Simulation summary

amorphous Ti60Ta40 oxide by r2SCAN+rVV10 (remark: a learned potential made the glass) => harmonic heat capacity (500 K) 0.514 J/(g K), harmonic heat capacity (600 K) 0.534 J/(g K)
amorphous Ti85Zr15 oxide by r2SCAN+rVV10 (remark: a learned potential made the glass; this method failed its lab check; its conductivities tend to be low) => Allen-Feldman thermal conductivity at 300 K 1.19 W/(m K), thermal diffusivity at 300 K 0.447 mm²/s
a-Ge0.05As0.49Se0.368S0.092 by a learned potential => density 4.080 g/cm³, number density 33.955 atoms/nm³, mean coordination 2.601
a-In–Ga–Zn–O (14.3 at.% In, 14.3 at.% Ga, 14.3 at.% Zn and 57.1 at.% O), Ir atom occupying a Ga site (Ir_Ga), mean over sites by r²SCAN (remark: the same calculation in HSE06 failed its lab check; a learned potential made the glass) => transition level above valence band (+2/+1) 0.58 eV, transition level above valence band (+1/0) 1.36 eV, transition level above valence band (0/-1) 2.36 eV, transition level above valence band (-1/-2) 2.36 eV, transition level above valence band (0/-2) 2.40 eV